Within DFT (LDA), pyrargyrite Ag3SbS3 in R3c is found to have a lattice constant a of 10.44 Å, a lattice parameter c of 9.089 Å, a D_calc of 6.287 g/cc, a mean distance to the closest neighbouring atom of 2.403 Å, a shortest Ag–neighbor distance in the first coordination shell of 2.385 Å and a first-shell Ag bond distance (max.) of 2.637 Å. In the lab, it shows a = 11.052, c = 8.718 Å (pyrargyrite, 299 K, X-ray diffraction) and a density of 5.76 g/cm³ (trigonal).

Within PET-MAD-S 1.6 (machine-learned potential), Sn5C3 in Pmm2, orthorhombic is found to have a formation energy from the elements of 0.79 eV per atom.